| Crystal | Space group | System | Theory | Remark | Result |
|---|---|---|---|---|---|
| 2H-CuCrO2 | - | (10-11) surface, half a plane of Cr termination above O, from the bulk band edges | r2SCAN+U | - | ionization energy 4.28 eV |
| monoclinic HfO2 | P2_1/c | complex formed by a S-for-O substitution and interstitial O | r²SCAN | S_O–O_i(+6) has rearranged away from the named sites; S_O–O_i(+6) may not be converged; S_O–O_i(+4) has rearranged away from the named sites | transition level above valence band (+6/+4) 0.09 eV |
| Ag5Hg4P8Cl5 | C2/m | (0 0 1) surface, half a plane of Ag termination above 2 Cl, from the bulk band edges | r²SCAN | - | electron affinity 4.90 eV |
| wurtzite AlN | - | complex formed by a Zn-for-Al substitution and a H interstitial defect | r²SCAN | - | metastable transition level above valence band (0/-1) 4.57 eV; metastable transition level above valence band (-1/-2) 2.40 eV |
| BaTa2O6 | P-31m | Fe-for-Ta substitution | HSE06 | - | transition level above valence band (-2/-3) 5.10 eV; transition level below conduction band (-2/-3) 0.83 eV |
| SmCrS3 | Pnma | (001) surface, ending in S over Sm | r²SCAN | - | outer atoms move out from slab middle (S) 0.08 Å |
| Na2Li2B2O5 | Cmcm | (1 0 0) surface, Na2Li2B2O5 termination above Na2Li2B2O5 | r²SCAN | - | filled surface states above valence top 0.98 eV; empty surface states below conduction bottom 0.76 eV; tensile surface stress averaged over directions 0.2 N/m |
| CsTmZnTe3 | Cmcm | Tm-on-Cs antisite defect, under the most favorable growth conditions for the defect | r2SCAN+rVV10 with HSE06 band edges | further charges may be stable | formation energy with Fermi level in mid gap 2.34 eV |